Within DD-PBE0 on HSE06 geometries, the Cu(Ge) defect in alpha-germanium (at the measured lattice, charge -1, spin 1, about C3v symmetry, nucleus: Ge with 1 Cu at 2.31 Å and 3 Ge at 2.45 Å, 2.31 Å from the atom with the most spin) (remark: the ground state is unsure; probably depends on the cell's size; sensitive to the k-mesh; rough, as it's sensitive to the k-mesh; the isotropic part lacks core polarization) is found to have an a_iso(⁷³Ge) of 3.86 MHz and a ⁷³Ge axial hyperfine parameter b (defined by A∥ = a + 2b) of 0.05 MHz.